Compound	Symmetry	System	Method	Remark	ω_max(Γ) [cm^-1]
Hf2N2Se	No. 194	biaxially strained by +1.5% in the (0001) plane	PET-OMat-S (machine-learned potential)	without LO-TO splitting	661
LiInO2	R-3m	-	MACE-MPA-0 (machine-learned potential)	without LO-TO splitting	474